Calculated properties

With r2SCAN, we obtain for LuO₄Ta (I4̄m2, #119) a calculated E_gap of 3.09 eV. Calculations on FeIr₃ (P4/mmm, #123) ((110) plane strained biaxially by +3.6%) with TM yield a magnetic moment of 0.00 Bohr magnetons per atom. With r2SCAN, we obtain for C11b AlCr₂ (I4/mmm, #139) ([100] axis strained uniaxially by +2%) a lattice parameter c of 8.581 Å, a mass density of 5.817 g/cm^3, a mean nearest-neighbor separation of 2.453 Å, a shortest bond length from Cr to its first coordination sphere of 2.369 Å, a distance from chromium to the furthest atom in its first coordination sphere of 2.369 Å and a strain averaged over the two transverse directions of -0.543 %. As measured, unstrained AlCr2 (I4/mmm) has a density of 5.633 g/cm³ (X-ray). As measured, unstrained AlCr2 (tetragonal, I4/mmm) has a = 3.004, c = 8.637 Å. With PBEsol, we obtain for In2Ga2AlN5 (I-4m2) (remark: doubtful) a mean high-frequency relative permittivity of 6.883, a directionally averaged lattice thermal conductivity κ_L at 300 K of 74.76 W m⁻¹ K⁻¹, a κ_lat ⊥ c at 300 K of 90.31 W m⁻¹ K⁻¹, a Tr(κ_L)/3 at 300 K with zero isotopic mass variance of 78.36 W m⁻¹ K⁻¹ and a n_∞ (orientational average) of 2.623.